Computed values

PET-MAD-S 1.6 (machine-learned potential) run on BaAg2Zn2 (space group I4/mmm) finished: bulk modulus = 45 GPa
DFT (PBEsol) run on AgAl6 (space group I4/mmm) finished: bulk modulus = 90 GPa
DFT (PBEsol) run on M'-lutetium orthotantalate finished: bulk modulus = 148 GPa
DFT (PBEsol) run on Fe5Pt4Pd (space group P4/mmm) finished: bulk modulus = 226 GPa
Stillinger-Weber (force field) run on ordered CdS0.5Te0.5 (space group I-42d) finished: bulk modulus = 49 GPa
EAM (force field) run on Ag6Al (space group I4/mmm) finished: bulk modulus = 100 GPa
PET-OMat-S (machine-learned potential) run on BaGe3TeSe3 (space group Cm) finished: bulk modulus = 22 GPa
MACE-MPA-0 (machine-learned potential) run on Fe3Pt5CoNi (space group Pm) finished: bulk modulus = 212 GPa
WC run on barium yttrium oxide (space group Fd-3m) finished: bulk modulus = 112 GPa
PET-OMAD-S (machine-learned potential) run on MgSbAs (space group Cmc2_1) finished: bulk modulus = 47 GPa
PET-OMAD-S (machine-learned potential) run on Ti2PtCuAl2 (space group P-6m2) finished: bulk modulus = 145 GPa
DFT (PBEsol) run on CuAuB2S4 (space group P1) finished: bulk modulus = 69 GPa
MACE-MPA-0 (machine-learned potential) run on ScHfAg (space group Pnma) finished: bulk modulus = 82 GPa
DFT (PBEsol) run on Ir2B3 (space group P6_3/mmc) finished: bulk modulus = 307 GPa
PET-MAD-S 1.6 (machine-learned potential) run on Sc3RhPt3 (space group R-3) finished: bulk modulus = 126 GPa
DFT (PBEsol) run on ZnGa2S2Te2 (space group P1) finished: bulk modulus = 41 GPa
MACE-MPA-0 (machine-learned potential) run on Au2SiO3 (space group Cc) finished: bulk modulus = 76 GPa
EAM (force field) run on Co3Ni2Ag3 (space group Cmmm) finished: bulk modulus = 143 GPa
EAM (force field) run on Au6CuAl2 (space group Fmmm) (remark: doubtful: it relaxed to a cell whose proportions differ from the given one's by over 8%) finished: bulk modulus = 138 GPa
r2SCAN meta-GGA run on Pt8Cu (space group I4/mmm) finished: bulk modulus = 261 GPa
PET-MAD-S 1.6+D3(BJ) (machine-learned potential) run on AlGaBi2V4O16 (space group P1) finished: bulk modulus = 91 GPa
PET-OMat-S (machine-learned potential) run on ScAgZrS4 (space group Imma) finished: bulk modulus = 68 GPa
PET-MAD-S 1.6+D3(BJ) (machine-learned potential) run on FrKCl2 (space group R-3m) finished: bulk modulus = 15 GPa
rVV10 run on MnCo2Se6 (space group C2/m) finished: bulk modulus = 52 GPa